Computed values

With ωB97M-V//ωB97X-D3(BJ), we obtain for the gas-phase protolysis AlH(CH3)2 + (CH3)2NNH2 → Al(CH3N(CH3)NH)(CH3)2 + H2 a ΔH_rxn at 298 K of -94.8 kJ/mol, a ΔG_rxn (100 °C, 1 bar) of -72.9 kJ/mol, a ΔG_rxn (200 °C, 1 bar) of -67.5 kJ/mol, a ΔG_rxn (300 °C, 1 bar) of -62.5 kJ/mol and a ΔG_rxn (400 °C, 1 bar) of -57.7 kJ/mol.
With RPBE//r2SCAN+rVV10, we obtain for Br/GaAs(110) with 1.5 Br atoms nm⁻² adsorbed on the originally clean surface (1.35 nm² slab cell) (remark: r2SCAN+rVV10 missed its lab check on level shifts) a vacuum-level shift ΔE_vac from the unmodified surface, with the slab-interior potential as reference of 0.39 eV.